{"compound": "Pb2Mg2P3As", "space_group": "#5", "system": "on the lattice of Mg2Sn2P3As", "method": "LDA", "calculated energy gap [eV]": 0.44}
{"compound": "Au5AsS4", "space_group": "#2", "method": "HSE06", "calculated energy gap [eV]": 0.00}
{"compound": "Nb3TeI7", "space_group": "#156", "system": "-0.8% uniaxial strain along [11-20]", "method": "rev-vdW-DF2", "calculated energy gap [eV]": 0.42}
{"compound": "Sc2In2P3F3", "space_group": "C2", "system": "-1.5% uniaxial strain along [010]", "method": "GW (G0W0@PBE)", "calculated energy gap [eV]": 1.16}
{"compound": "Sn7Co2La3", "space_group": "#65", "method": "GAM", "calculated energy gap [eV]": 0.00}
{"compound": "Ru2Sc", "space_group": "#227", "experimental value": "Ru2Sc (C14, P63/mmc): band gap = 0 eV (a metal, no gap)", "method": "HISS", "calculated energy gap [eV]": 0.00}
{"compound": "Bi2Ag2CuFr3", "space_group": "#12", "method": "HSE06", "calculated energy gap [eV]": 1.22}
{"compound": "TaMo3Se3Te5", "space_group": "P3m1", "method": "r2SCAN", "calculated energy gap [eV]": 0.00}
{"compound": "C4H9NO2Se", "space_group": "#2", "system": "-1% uniaxial strain along [010]", "method": "HSE06+D3(BJ)", "calculated energy gap [eV]": 5.10}
{"compound": "CuCo3TiTa", "space_group": "#160", "method": "r2SCAN", "calculated energy gap [eV]": 0.00}
{"compound": "KAlSnPbO6", "space_group": "R3", "method": "HSE06", "calculated energy gap [eV]": 1.63}
{"compound": "Mo13Zr3", "space_group": "#38", "method": "HSE06", "calculated energy gap [eV]": 0.00}
{"compound": "Sn4Au5AgSb4", "space_group": "#2", "method": "SOGGA", "calculated energy gap [eV]": 0.00}
{"compound": "C7F5N", "space_group": "#7", "method": "evGW0@r2SCAN", "calculated energy gap [eV]": 7.20}
{"compound": "AgLaSrSe3", "space_group": "#12", "system": "-1.5% biaxial strain in the (010) plane", "method": "HSE06", "calculated energy gap [eV]": 1.76}
{"compound": "Cr4Ta5", "space_group": "#139", "method": "r2SCAN", "calculated energy gap [eV]": 0.00}
{"compound": "CuMgSSe", "space_group": "#160", "method": "HSE06", "calculated energy gap [eV]": 0.00}
{"compound": "VMoF6", "space_group": "R-3", "method": "HSE06", "calculated energy gap [eV]": 2.49}
{"compound": "Cr2PbSrO8", "space_group": "#119", "method": "LAK", "calculated energy gap [eV]": 2.56}
{"compound": "ordered Mg0.25Cd0.75O", "space_group": "#47", "system": "+3% biaxial strain in the (001) plane, other dimensions held", "method": "HSE12s", "calculated energy gap [eV]": 1.47}
{"compound": "Mo2TaO8", "space_group": "#164", "method": "HSE06", "calculated energy gap [eV]": 0.00}
{"compound": "Pb3BaLiB3N6", "space_group": "#166", "method": "HSE06", "calculated energy gap [eV]": 1.06}
{"compound": "RbBr", "space_group": "R3m", "system": "on the lattice of RbCl", "experimental value": "unstrained RbBr (rocksalt, Fm-3m): band gap = 7.4 eV", "method": "r2SCAN", "calculated energy gap [eV]": 5.08}
{"compound": "ZrBaO3", "space_group": "#148", "system": "on the lattice of SrZrO3", "experimental value": "unstrained ZrBaO3 (cubic perovskite, Pm-3m): band gap = 5.3 eV", "method": "DD-RSH-CAM", "calculated energy gap [eV]": 6.99}